DFT results

Crystal	Space group	Case	Functional	Remark	Result
ZrSi5C3Ge3	P3m1	-	GGA-PBE	-	density of states within about 0.4 eV of the Fermi level 0.241 states/eV per atom
tungsten molybdenum carbide WMo<sub>5</sub>C<sub>6</sub>	#38	uniaxial ε_[001] = -1.5%, ε<sub>⊥</sub> = 0	GGA-PBE	-	density of states within about 0.4 eV of the Fermi level 0.208 states/eV per atom
iron gallium telluride FeGa<sub>2</sub>Te<sub>4</sub>	#111	biaxial ε<sub>∥</sub> = +1%, (001) plane	LDA	-	density of states within about 0.4 eV of the Fermi level 0.471 states/eV per atom; largest spin moment on one atom 2.939 μB
hafnium niobium sulfide HfNb<sub>3</sub>S<sub>8</sub>	#164	-	GGA-PBE	-	density of states within about 0.4 eV of the Fermi level 0.453 states/eV per atom
CuAl5	Pmmn	at 1.5 GPa	LDA	-	density of states within about 0.4 eV of the Fermi level 0.391 states/eV per atom
PtSSe	#8	-	vdW-DF-cx	-	density of states within about 0.4 eV of the Fermi level 0.179 states/eV per atom
titanium niobium oxide TiNb<sub>3</sub>O<sub>8</sub>	#71	biaxial ε<sub>∥</sub> = -3%, (001) plane	r²SCAN+rVV10	-	density of states within about 0.4 eV of the Fermi level 0.270 states/eV per atom
CaZrRh<sub>2</sub>In<sub>10</sub> intermetallic	#47	uniaxial strain ∥ [001]: -1.2%	optB88-vdW	-	density of states within about 0.4 eV of the Fermi level 0.426 states/eV per atom; energy relative to the unstrained cell 0.844 meV/atom; uniaxial stress, positive in tension -1.022 GPa
Ti7Ag3Al4	P4mm	on the lattice of Ti7Cu3Al4	GGA-PBE	-	density of states within about 0.4 eV of the Fermi level 0.941 states/eV per atom
LiInTe2	R-3m	-	GGA-PBEsol	doubtful	density of states within about 0.4 eV of the Fermi level 0.251 states/eV per atom
chromium monocarbide	#139	in the CrN lattice	GGA-PBE	-	density of states within about 0.4 eV of the Fermi level 1.100 states/eV per atom; largest spin moment on one atom 0.000 μB
ordered Nb<sub>0.5</sub>Ta<sub>1.5</sub>Pt	#26	-	r²SCAN	-	density of states within about 0.4 eV of the Fermi level 0.652 states/eV per atom
Ti12In2TlSn	P-6m2	+0.75% uniaxial strain along [0001]	r²SCAN+SOC	-	density of states within about 0.4 eV of the Fermi level 1.046 states/eV per atom
HfTiN2	C2	-2.4% biaxial strain in the (001) plane	GGA-PBEsol	-	density of states within about 0.4 eV of the Fermi level 0.371 states/eV per atom; energy relative to the unstrained cell 19.39 meV/atom; mean in-plane stress, positive in tension -12.82 GPa
tungsten aluminum carbide W<sub>3</sub>AlC<sub>2</sub>	#194	-	GGA-PBEsol	-	density of states within about 0.4 eV of the Fermi level 0.637 states/eV per atom
titanium hafnium niobium oxide TiHf<sub>2</sub>NbO<sub>8</sub>	#3	uniaxial strain ∥ [010]: +0.75%	r²SCAN	doubtful: the average over energy may be far from the value at the Fermi level itself, and can even change the other way	density of states within about 0.4 eV of the Fermi level 0.225 states/eV per atom; spin polarisation near the Fermi level 81.44 %
Pd<sub>4</sub>S<sub>5</sub>F<sub>3</sub>	#44	pressurized to 12 GPa	GGA-PBEsol	-	density of states within about 0.4 eV of the Fermi level 0.575 states/eV per atom
ruthenium palladium nickel silicide RuPdNi<sub>2</sub>Si<sub>8</sub>	#123	-	GGA-PBE	-	density of states within about 0.4 eV of the Fermi level 0.258 states/eV per atom
chromium bismuth oxide CrBiO<sub>4</sub>	#63	-	GGA-PBEsol	-	density of states within about 0.4 eV of the Fermi level 0.328 states/eV per atom; spin polarisation near the Fermi level 93.52 %; largest spin moment on one atom 1.215 μB
tin silicide SnSi<sub>2</sub>	#8	-	RPBE	doubtful	density of states within about 0.4 eV of the Fermi level 0.092 states/eV per atom
Sc<sub>3</sub>HfIr<sub>8</sub> intermetallic	#160	-	PBE+rVV10L	-	density of states within about 0.4 eV of the Fermi level 0.805 states/eV per atom
hafnium tungsten selenide HfWSe<sub>5</sub>	#31	pressurized to 2.5 GPa	RPBE	-	density of states within about 0.4 eV of the Fermi level 0.446 states/eV per atom
hafnium molybdenum chromium nitride Hf<sub>3</sub>Mo<sub>2</sub>CrN<sub>6</sub>	#156	uniaxial ε_[11-20] = +2%, ε<sub>⊥</sub> = 0	GGA-PBEsol	not the ground state	density of states within about 0.4 eV of the Fermi level 0.422 states/eV per atom; spin polarisation near the Fermi level 5.88 %; largest spin moment on one atom 1.733 μB; energy relative to the unstrained cell 5.731 meV/atom; uniaxial stress, positive in tension 8.587 GPa
Ru2RhCo	Pmm2	+1% biaxial strain in the (001) plane	GGA-PBEsol	-	density of states within about 0.4 eV of the Fermi level 1.208 states/eV per atom; largest spin moment on one atom 1.176 μB; energy relative to the unstrained cell 4.592 meV/atom; mean in-plane stress, positive in tension 5.832 GPa